vdW-DF-C09 gives VMoO5 (vanadyl molybdate) (I4mm, tetragonal) a N(E) within ~0.2 eV of E_F of 0.285 states/eV per atom.
DFT (PBEsol) predicts that Heusler SnCo2Ti has a N(E) within ~0.2 eV of E_F of 0.425 states/eV per atom, a ⟨v_F⟩ of 2.607 10⁵ m/s, a spin polarization P close to the Fermi level of 28.90 %, a Hill shear modulus of 83.40 GPa, a Young's modulus (Voigt–Reuss–Hill average) of 217.6 GPa and a c11 of 263.8 GPa.
DFT (PBE) predicts that PtCo2Fe3 (P4/mmm, tetragonal) has a N(E) within ~0.2 eV of E_F of 0.706 states/eV per atom, a spin polarization P close to the Fermi level of -53.71 % and a maximum atom-resolved spin moment of 2.802 Bohr magnetons.
DFT (PBEsol) predicts that TiNbSr2O6 (P4/mmm, tetragonal) has a N(E) within ~0.2 eV of E_F of 0.189 states/eV per atom, a Hill shear modulus of 104.2 GPa, a Young's modulus (Voigt–Reuss–Hill average) of 263.4 GPa, a ν_VRH of 0.265, a longitudinal sound velocity v_l (polycrystalline) of 7.682 km s⁻¹ and a v_t (polycrystal) of 4.347 km s⁻¹.
RPBE predicts that MoWTi2Si4 (Pm, monoclinic) (+3% biaxial strain in the (001) plane) has a N(E) within ~0.2 eV of E_F of 0.440 states/eV per atom.
vdW-DF-cx predicts that InAuN2 (R-3m) has a N(E) within ~0.2 eV of E_F of 0.580 states/eV per atom and a ⟨v_F⟩ of 5.031 10⁵ m/s.
GFN1-xTB (tight binding) predicts that CSi3 (P3m1, trigonal) (+2.4% uniaxial strain along [0001]) has a N(E) within ~0.2 eV of E_F of 0.083 states/eV per atom, an E_strained − E_unstrained of 7.163 meV atom⁻¹ and a uniaxial stress (tension positive) of 5.750 GPa.
SCAN predicts that PdRh (P4/mmm, tetragonal) has a N(E) within ~0.2 eV of E_F of 1.592 states/eV per atom and a ⟨v_F⟩ of 3.885 10⁵ m/s.
DFT (PBE) gives CoNiSi (F-43m, cubic) (remark: doubtful) a N(E) within ~0.2 eV of E_F of 0.976 states/eV per atom.
rVV10 gives MoReTe4 (P-6m2) (at 0.5 GPa) a N(E) within ~0.2 eV of E_F of 0.588 states/eV per atom, a spin polarization P close to the Fermi level of 23.86 % and a maximum atom-resolved spin moment of 0.414 Bohr magnetons.
r2SCAN meta-GGA predicts that NiIrTi2 (Fm-3m, cubic) has a N(E) within ~0.2 eV of E_F of 0.910 states/eV per atom and a ⟨v_F⟩ of 3.216 10⁵ m/s.
DFT-LDA predicts that delta-tungsten mononitride (+2% biaxial strain in the (0001) plane, other dimensions held) has a N(E) within ~0.2 eV of E_F of 0.498 states/eV per atom, a ⟨v_F⟩ of 7.157 10⁵ m/s, an E_strained − E_unstrained of 22.09 meV atom⁻¹ and a direction-averaged in-plane stress σ_ip (positive for tension) of 16.87 GPa.